[PBEsol] W3GeO8 [Immm] (remark: doubtful: the cell and its end members may not have kept one structure): energy of mixing from GeO2 and WO2 in the P42/mnm structure = 89.70 meV/atom